Computed values

According to HISS, C on Si's site near the interface of nitrided SiO2 on 4H-SiC(11-20) (0.9 Å into the 4H-SiC from interface 2, at a site bonded to 1 C + 2 N + 1 O) (remark: one site in one model; one charge is only metastable; the same calculation in HSE06 missed its lab check) has a thermodynamic charge-state transition energy (0/-1) measured from the valence band top of 4H-SiC of 3.90 eV and a thermodynamic charge-state transition energy (-1/-2) measured from the valence band top of 4H-SiC of 4.35 eV.